First-principles data

formula  symmetry  case  method  result
barium lanthanum indate  Pca2_1, #29  -  DFT-r2SCAN  11 component of the elastic stiffness tensor in Voigt notation 163 GPa; 12 component of the elastic stiffness tensor in Voigt notation 82.6 GPa; 13 component of the elastic stiffness tensor in Voigt notation 101 GPa; 22 component of the elastic stiffness tensor in Voigt notation 155 GPa; 23 component of the elastic stiffness tensor in Voigt notation 75.3 GPa; 33 component of the elastic stiffness tensor in Voigt notation 159 GPa
CrF6Pb2  P-1, #2  -  r2SCAN+U  electron density-of-states effective mass 2.4 m₀; NC (300 K) 9.2e+19 cm⁻³; splitting between the lowest CB and the next like-spin CB 0.22 eV; density-of-states mass md* for holes 21 m₀; effective valence band density of states (300 K) 2.4e+21 cm⁻³; spacing between the uppermost valence band and the next one of like spin 0.52 eV
Sc3Rh2In4  P-6  -  DFT-r2SCAN  cell volume per atom 20.0 A^3/atom
CdF8Y2  C2/m, #12  -  DFT-r2SCAN  formation energy per atom -3.91 eV per atom
CrMn2AlB4  Pmmm  -  DFT-r2SCAN  volume dependence of the magnetic moment, ∂ln m/∂ln V 2.22; hydrostatic bulk modulus 146 GPa
YSc8  I4/mmm  -  DFT-r2SCAN  ⟨q_Bader⟩(Y) 0.52 e
Cs2PaS3  Cmcm  -  r2SCAN+rVV10 shifted to the HSE06 gap  refractive index at 589 nm for light polarized along a 2.03; index of refraction along b at a wavelength of 589 nm 2.11; n (E ∥ c, λ = 589 nm) 2.40
CuSn2Sr  Cmcm, #63  -  DFT-r2SCAN  Fermi-level density of states g(EF) in the presence of SOC 0.32 per eV per atom
zirconium disilicide  P6_222, #180  -  DFT-r2SCAN  principal component of the electric field gradient at the zirconium site 2.57 ×10²¹ V/m²; EFG asymmetry parameter η at the Zr site 0.13; absolute value of the nuclear quadrupole coupling constant of zirconium 10.9 MHz; highest-frequency Zr NQR line 3.27 MHz; principal component of the electric field gradient at the silicon site -2.95 ×10²¹ V/m²; EFG asymmetry parameter η at the Si site 0.48
Ga5InSn  P4/mmm, #123  Sn-119 Moessbauer spectrometry  DFT-r2SCAN  δ(Sn) relative to CaSnO3 or SnO2 2.60 mm/s; ΔEQ(Sn) -0.02 mm/s
IrZn8  I4/mmm, #139  -  DFT-r2SCAN  perceptual lightness L* 85; a* value 4; CIELAB b* (+ yellow, − blue) 7; metric chroma C*ab 8
C10H10Br2O2  Cc  -  DFT-HSE06  calculated smallest valence-to-conduction band separation at the same k-point 2.68 eV; calculated SOC-corrected band gap 2.67 eV
CoIrY4  C2/c, #15  -  DFT-r2SCAN  magnitude of the Co spin magnetic moment with spin-orbit coupling 1.13 Bohr magnetons; total spin magnetic moment with spin-orbit coupling 0.11 μB per formula unit
AuLaMgTe3  P2_1/m, #11  -  r2SCAN+rVV10  incompressibility 44 GPa
MgV4Rh5  P4/mmm  -  DFT-r2SCAN  ħω_p 4.51 eV; rms Fermi velocity ⟨v_F²⟩^(1/2) 3.75 ×10⁵ m/s; ρλ 9.78 ×10⁻¹⁶ Ω m²; lowest Drude plasma frequency 3.45 eV; largest principal plasma frequency 4.95 eV; product of bulk resistivity and mean free path (ρ0λ) along the optimal axis 8.36 ×10⁻¹⁶ Ω m²
KO5OsSr2  Immm, #71  -  DFT-r2SCAN  spacing between the uppermost valence band and the next one of like spin 0.01 eV
GaSc4Se2Te  P2/m, #10  -  DFT-r2SCAN  product of resistivity and electron mean free path along the least favourable axis 27.9 ×10⁻¹⁶ Ω m²
O12PdPu3Rb2  R-3, #148  -  r2SCAN+U  principal component of the electric field gradient at the rubidium site 0.72 ×10²¹ V/m²; EFG asymmetry parameter η at the Rb site 0.00; absolute value of the nuclear quadrupole coupling constant of rubidium 2.32 MHz; highest-frequency Rb NQR line 1.16 MHz
C14H28Cu2O20  P-1, #2  -  r2SCAN+rVV10 shifted to the HSE06 gap  refractive index at 589 nm in a direction 56° from the a axis 1.56; refractive index at 589 nm in a direction 36° from the a axis 1.79; n (λ = 589 nm, E at 29° to c) 1.80
F6InY  Fm-3m, #225  -  DFT-r2SCAN  11 component of the elastic stiffness tensor in Voigt notation 222 GPa; 12 component of the elastic stiffness tensor in Voigt notation 18.4 GPa; 44 component of the elastic stiffness tensor in Voigt notation 11.9 GPa
Cs2F6KMn  I4/mmm, #139  -  r2SCAN+U  effective valence band density of states (300 K) 9.3e+20 cm⁻³; spacing between the uppermost valence band and the next one of like spin 1.67 eV; energy distance to the opposite-spin VBM 2.10 eV
C2GeInV4  P-6m2, #187  -  DFT-r2SCAN  incompressibility 182 GPa
AlMnNi6  P4/mmm, #123  -  DFT-r2SCAN  closest Ni–Ni contact distance 2.49 Å; Mn–Ni nearest-neighbor distance 2.50 Å; Ni–Al nearest-neighbor distance 2.50 Å
Co4MgTb  F-43m, #216  -  DFT-r2SCAN  closest Co–Co contact distance 2.48 Å; Mg–Co nearest-neighbor distance 2.91 Å; Tb–Co nearest-neighbor distance 2.91 Å